Sc3Zr4Ti (Pmm2, #25) by DFT (r2SCAN) => plasma frequency 2.85 eV, RMS Fermi velocity 2.59 ×10⁵ m/s, figure of merit ρ0λ 16.7 ×10⁻¹⁶ Ω m², smallest principal plasma frequency 1.54 eV, Drude plasma energy (maximum over directions) 3.75 eV, ρ × λ (best axis) 10.4 ×10⁻¹⁶ Ω m²
Cs3Na3MgBr8 (R-3m, #166) by r2SCAN+rVV10 => E_hull 73 meV atom⁻¹, atomization energy per atom 3.13 eV atom⁻¹, volumetric mass density 3.56 g/cm³
TiPt14Cu (P4/mmm, #123) by DFT (r2SCAN) => Ti 3d PDOS at EF (states/eV/Ti atom) 0.63, Pt 5d PDOS at EF (states/eV/Pt atom) 1.12, Cu 3d PDOS at EF (states/eV/Cu atom) 0.33
Sr2Ir3CuSn4 (P-4m2) by DFT (r2SCAN) => mean Sr Bader volume 18.8 Å3, mean Ir Bader volume 27.7 Å3, mean Cu Bader volume 17.2 Å3, mean Sn Bader volume 21.6 Å3
Ag2PuCl6 (P42/mnm, #136) by r2SCAN+U => absolute difference between majority- and minority-spin VBM energies 0.06 eV, opposite-spin conduction band edge above the CBM 1.22 eV
Bi(TeO3)F (Pca21) by DFT (r2SCAN) => electron band mass 1.70 m0
La2Rh5Sb2 (P4/mmm, #123) by DFT (r2SCAN) => DOS at EF 0.43 per eV per atom
FeIr3 (P63/mmc, #194) by DFT (r2SCAN) => EFG Vzz (Fe) -0.89 ×10²¹ V/m², (Vxx − Vyy)/Vzz at the Fe site 0.91
NiPt12Ga3 (P4/mmm, #123) by DFT (r2SCAN) => mean Ni Bader volume 9.9 Å3, mean Pt Bader volume 16.3 Å3, mean Ga Bader volume 10.2 Å3
Au2GeS3 (Cmc21) by r2SCAN+rVV10 shifted to the HSE06 gap => calculated onset–gap separation (E_onset − E_gap) 0.55 eV, photon energy at which the direct absorption coefficient reaches 10 μm⁻¹ 3.25 eV, optical absorption coefficient for vertical transitions at a wavelength of 589 nm 0.23 per μm, ideal solar cell efficiency for a 0.5 μm thick absorber with direct absorption only 13.3 %
Ti4Co5Al (P4/mmm, #123) by DFT (r2SCAN) => fractional change in magnetic moment per fractional change in volume 2.11, bulk modulus B 164 GPa
Ag2MoTe4O12 (C2/c, #15) by hybrid DFT (HSE06) => calculated min. direct gap 3.37 eV, calculated band-gap energy (incl. SOC) 3.31 eV, calculated Eg^dir (with SOC) 3.33 eV
Ag2O(SeO4) (Pnnm) by DFT (r2SCAN) => mean Ag Bader volume 17.7 Å3, mean Se Bader volume 8.5 Å3, mean O Bader volume 15.5 Å3
Ba2PoF2 (I4/mmm, #139) by r2SCAN+rVV10 shifted to the HSE06 gap => index of refraction at 589 nm for light polarized perpendicular to the c-axis 2.36, c-axis refractive index at 589 nm 2.19
Sc3NiZn8 (R3m, #160) by DFT (r2SCAN) => ε″ (interband, 0.5 eV) 76, ε″ (interband, 0.75 eV) 63, ε″ (interband, 1 eV) 47, ε″ (interband, 1.25 eV) 34, ε″ (interband, 1.5 eV) 30, ε″ (interband, 2 eV) 19
BaPdPt2Si2 (P-3m1, #164) by DFT (r2SCAN) => total DOS at the Fermi energy calculated with SOC 0.49 per eV per atom